When LiTi4S8 (C2/m) is calculated with r²SCAN, the shortest Ti–S bond length is 2.40 Å and the shortest Li–S bond length is 2.58 Å.
When CuF2 (C2/m) is calculated with r²SCAN, the me* along b is 3.4 mₑ, the me* (2° from [100]) is 3.5 mₑ and the electron m* at 2° relative to the a–b plane normal is 40 mₑ.
When ErPdPb (P-62m) is calculated with r²SCAN, the spectral position of the reflectivity minimum is 470 nm and the reflectance R(λ_dip) is 43 %.
When RbCaPuBr6 (P-31c) is calculated with r2SCAN+U, the cell volume per atom is 40.2 Å³/atom.
When Cu6GeWSe8 (P63mc) is calculated with r²SCAN, the ΔEf is -0.35 eV per atom.
When Ca6MgAl (I4/mmm) is calculated with r²SCAN, the single-crystal elastic constant C11 is 41.8 GPa, the single-crystal elastic constant C12 is 7.6 GPa, the single-crystal elastic constant C13 is 19.5 GPa, the single-crystal elastic constant C33 is 30.1 GPa, the single-crystal elastic constant C44 is 22.4 GPa and the single-crystal elastic constant C66 is 17.2 GPa.
We ran HSE06 on VOF (P2/m) and found that its max. abs. magnetic moment per V atom (within atomic spheres) is 1.58 Bohr magnetons.
We ran r2SCAN+rVV10 on RaCrS2 (P4/nmm) and found that its average partial charge on radium by Bader partitioning is 1.51 e, its average partial charge on chromium by Bader partitioning is 1.13 e and its average partial charge on sulfur by Bader partitioning is -1.32 e.
When Ag5Au2Zn5 (C2/m) is calculated with r²SCAN, the Ag 4d partial density of states at the Fermi level per eV per Ag atom is 0.035, the Au 5d partial density of states at the Fermi level per eV per Au atom is 0.055 and the Zn 3d partial density of states at the Fermi level per eV per Zn atom is 0.005.
We ran r2SCAN+U on SrInMoF6 (P-31c) and found that its magnetic moment on the molybdenum atom is 1.76 Bohr magnetons.
When C3H6ClN3O4 (Cmc21) is calculated with r2SCAN+SOC, the valence-band spin splitting Δv is 0.00 meV and the conduction-band spin splitting is 0.00 meV.
When MnPS4 (C2/m) is calculated with r2SCAN+rVV10, the bulk elastic modulus is 44 GPa.
We ran r²SCAN on Ag5In2Ga4 (C2/m) and found that its real part ε1 of the complex permittivity for 633 nm light is -24 and its Im(ε) at 633 nm is 22.
We ran r²SCAN on K4CePa3O12 (Im-3m) and found that its ΔEf is -3.16 eV per atom.
When Na3Ba2NpO6 (C2/m) is calculated with r2SCAN+U, the average Bader volume of Na is 9.5 Å3, the average Bader volume of Ba is 25.3 Å3, the average Bader volume of Np is 15.2 Å3 and the average Bader volume of O is 18.4 Å3.
When ScTaNb4 (P-1) is calculated with r²SCAN, the intensity reflection coefficient at 450 nm is 52 %, the intensity reflection coefficient at 550 nm is 56 %, the intensity reflection coefficient at 633 nm is 66 % and the intensity reflection coefficient at 650 nm is 68 %.
When Ti2VPd (P4/mmm) is calculated with r²SCAN, the largest local spin moment inside an integration sphere is 1.28 Bohr magnetons.
We ran r2SCAN+rVV10 on Rb4LiNp3S8 (R-3m) and found that its ΔEf is -1.76 eV per atom.
When Sr2Ru2Si2B (C2/m) is calculated with r²SCAN, the single-crystal elastic constant C11 is 165 GPa, the single-crystal elastic constant C12 is 42.4 GPa, the single-crystal elastic constant C13 is 23.0 GPa, the single-crystal elastic constant C22 is 176 GPa, the single-crystal elastic constant C23 is 37.3 GPa and the single-crystal elastic constant C33 is 91.5 GPa.
We ran r²SCAN on BaCaPt2Sn4 (Amm2) and found that its computed band gap including spin-orbit coupling is 0.00 eV.
We ran r²SCAN on MgFeRh2C (P4/mmm) and found that its shear modulus of elasticity is 84.7 GPa, its Young's modulus E is 221 GPa, its lateral contraction ratio ν is 0.31, its ρ_calc is 7.78 g/cc, its bulk modulus B is 188 GPa and its universal elastic anisotropy index is 0.53.
We ran r²SCAN on CaCu5Ga7 (Imm2) and found that its average partial charge on calcium by Bader partitioning is 1.32 e, its average partial charge on copper by Bader partitioning is -0.23 e and its average partial charge on gallium by Bader partitioning is -0.02 e.
We ran r2SCAN shifted to the HSE06 gap on Rb2CoAgH6 (P-3m1) and found that its long-wavelength index of refraction is 1.87, its ε_inf is 3.48, its optical constant n at 589 nm is 1.93, its long-wavelength birefringence is 0.266, its birefringence Δn at 589 nm is 0.343 and its Abbe number (νd) is 16.
We ran r²SCAN on GdInO3 (Pnma) and found that its ΔEf is -2.77 eV per atom.